crystal, symmetry, method, result
hexagonal Th2Ni2I, P6_3/mmc, "PBEsol, fully quasi-harmonic", mean linear thermal expansion at 300 K in the full quasi-harmonic approximation by PBEsol 10.7 10⁻⁶/K
monoclinic Li2FeF4, C2, r2SCAN+U, formation energy -2.84 eV per atom